crystal	system	functional	remark	quadrupole coupling C_Q of ¹¹⁵In [MHz]
a-InGaZnO4 (cooling rate 3 K/ps)	In atom (bonded to 4 O; to 5 O without the defect; 2.29 Å from the defect) at an O vacancy (charge +2; the missing O was bonded to 3 In; nearest metals In at 2.2 Å, In at 2.3 Å, In at 2.4 Å, Zn at 2.8 Å and Ga at 3.4 Å)	HSE06 on r2SCAN geometries	such values missed their lab check, which had only other elements; a learned potential made the glass; includes a lasting rearrangement of the glass; the sign means little, as η is near 1	203